Simulation summary

With r2SCAN+rVV10, we obtain for orthorhombic BaLaPdGe (Pmmn, no. 59) a computed band gap of 0.0 eV.

With RPBE, we obtain for the (110) surface of Y2MgNi2 (P4/mbm) (remark: on (110), nearest to Ni) a barrier to splitting gaseous N2 in RPBE of 0.18 eV.

With r2SCAN+rVV10, we obtain for monoclinic NaNbS6 (Cc, no. 9) a computed band gap of 1.8 eV.

Calculations on orthorhombic RbGa2Al5O2N6 (Cmc21, no. 36) with G₀W₀@r2SCAN yield a computed band gap by G0W0 of 5.15 eV.

Calculations on monoclinic Li2WO4·H2O (P21, no. 4) with r²SCAN yield a shear modulus of 15 GPa and a Young's modulus of 37 GPa.

Calculations on the (102) surface of Cd6SnSe4S4 (P-42m) with r2SCAN+rVV10 yield a surface energy of 0.6 J/m2.

With r2SCAN+rVV10, we obtain for orthorhombic Pb9Bi8Te9 (Amm2, no. 38) (spin polarisation off) a computed band gap of 0.1 eV.

With r2SCAN+rVV10, we obtain for a neutral Mo vacancy in 3R-MoSe2 (R3m) (Mo-rich) a defect formation energy of 6.1 eV.